Simulation summary

compound	symmetry	theory	volume [Å³ per atom]
Al₃RuGd₂	P6₃/mmc	PBE	20